Calculated properties

When hexagonal TiNiGa (P6$_{3}$/mmc, no. 194) is calculated with GGA-PBE, the net moment is 0.00 μB per atom.

We ran HSE06+D3 on orthorhombic CaGeOTeS (P2$_{1}$2$_{1}$2$_{1}$, no. 19) and found that its net moment is 0.00 μB per atom.

When monoclinic La$_{2}$HfO$_{5}$ (P2$_{1}$/m, no. 11) is calculated with GGA-PBE, the net moment is 0.00 μB per atom.

We ran r²SCAN on AgPdF3 (Pnma) and found that its net moment is 0.00 μB per atom.